Simulation summary

Within r²SCAN, Sr2YBiO6 [#14] is found to have a formation energy of -2.67 eV atom⁻¹.

Sc5HfIn3 [P63/mcm] was studied in r²SCAN, where its formation energy equals -0.42 eV atom⁻¹.

ordered scheelite-type Bi3FeMo2O12 was studied in r2SCAN+U, where its formation energy equals -1.74 eV atom⁻¹.

SrFePdP [#129] was studied in r²SCAN, where its formation energy equals -0.65 eV atom⁻¹.

La3NiGe3 [C2/m] was studied in r²SCAN, where its formation energy equals -0.84 eV atom⁻¹.

Within r²SCAN, K2HfIrO6 [Fm-3m] is found to have a formation energy of -2.08 eV atom⁻¹.

Within r²SCAN, V5Pd [#65] is found to have a formation energy of -0.10 eV atom⁻¹.

Within r²SCAN, Sr11Mg2Si10 [#12] is found to have a formation energy of -0.51 eV atom⁻¹.

Sr2MgAg [#123] was studied in r²SCAN, where its formation energy equals -0.12 eV atom⁻¹.

Ba2Nd2Co4O11 [#10] was studied in r2SCAN+U, where its formation energy equals -2.28 eV atom⁻¹.

Within r²SCAN, AgOsCl6 [#84] is found to have a formation energy of -0.66 eV atom⁻¹.

Li2NpCl6 [#136] was studied in r²SCAN, where its formation energy equals -2.13 eV atom⁻¹.

FeCo2InN [#123] was studied in r²SCAN, where its formation energy equals 0.01 eV atom⁻¹.

KNi2Se3 [R-3m] was studied in r²SCAN, where its formation energy equals -0.64 eV atom⁻¹.

CuCo3(PO4)4 [#6] was studied in r2SCAN+U, where its formation energy equals -1.81 eV atom⁻¹.

Within r2SCAN+rVV10, Cs3Ce3ThSe8 [#166] is found to have a formation energy of -2.02 eV atom⁻¹.

Within r2SCAN+rVV10, Sr3Zn2Bi4 [C2/m] is found to have a formation energy of -0.70 eV atom⁻¹.

Tl3Rh2NpSe6 [#12] was studied in r²SCAN, where its formation energy equals -0.75 eV atom⁻¹.

Pd5Te2 [#15] was studied in r²SCAN, where its formation energy equals -0.23 eV atom⁻¹.

Within r²SCAN, Rb3MnH5 [I4/mcm] is found to have a formation energy of -0.24 eV atom⁻¹.

Within r²SCAN, NdCo9Si4 [#140] is found to have a formation energy of -0.39 eV atom⁻¹.

Li4RhPdTl2 [P-4m2] was studied in r²SCAN, where its formation energy equals -0.32 eV atom⁻¹.

Within r²SCAN, Ca2LaAu [#63] is found to have a formation energy of -0.44 eV atom⁻¹.

Within r²SCAN, SrRu2Al2B [#123] is found to have a formation energy of -0.52 eV atom⁻¹.

Ag3MnF8 [#21] was studied in r2SCAN+U, where its formation energy equals -1.77 eV atom⁻¹.

La2SnSi [Amm2] was studied in r²SCAN, where its formation energy equals -0.83 eV atom⁻¹.

Within r²SCAN, CsLi3Cl4 [#63] is found to have a formation energy of -2.11 eV atom⁻¹.

Within r²SCAN, TiV3C [Pnma] is found to have a formation energy of -0.34 eV atom⁻¹.

CsBiSiS4 [#14] was studied in r2SCAN+rVV10, where its formation energy equals -0.97 eV atom⁻¹.

La2TiN3H [Immm] was studied in r²SCAN, where its formation energy equals -1.47 eV atom⁻¹.

LiAlSi [#216] was studied in r²SCAN, where its formation energy equals -0.25 eV atom⁻¹.

Within r2SCAN+rVV10, C4H8ClF2NO2 [P21/c] is found to have a formation energy of -0.77 eV atom⁻¹.